Computed values

With DFT-HSE06, we obtain for In2GaAs2Sb (space group P-3m1) (+3.38% shear strain between [0001] and [1-100]) a calculated E_gap of 0.00 eV.
With PET-MAD-S 1.6 (machine-learned potential), we obtain for Al₃InP₂Sb₂ (space group P3m1, no. 156) (remark: without LO-TO splitting) a highest Γ-point phonon frequency of 427 1/cm.